{"formula": "a rearranged form of fluorinated β-Ga2O3(010), with terminal F and bridging F, after replacing 0.7 O per nm² by 2 F each", "case": "1.37 nm² cell", "xc": "rev-vdW-DF2//r2SCAN+rVV10", "ΔV_vac relative to the unmodified surface, referenced to the bulk-like potential in the slab interior [eV]": -0.04}
{"formula": "amorphous Ga-Zn mixed oxide with a molar Ga-to-Zn ratio of 2:1", "case": "Ga atom (bonded to 5 O; 3.85 Å from the defect) at an O vacancy holding one H (charge -1; as H on metal; the missing O was bonded to 2 Ga and 2 Zn; nearest metals Ga at 1.1 Å, Ga at 1.7 Å, Zn at 2.5 Å, Ga at 3.2 Å and Zn at 3.4 Å)", "xc": "r²SCAN", "remark": "such values missed their lab check; a learned potential made the glass; metals trap two of the electrons, and in HSE06 such forms are almost never as stable as charge +1; includes a lasting rearrangement of the glass; the sign means little, as η is near 1", "gallium-71 quadrupolar coupling C_Q [MHz]": -6.1, "electric field gradient asymmetry parameter": 0.99}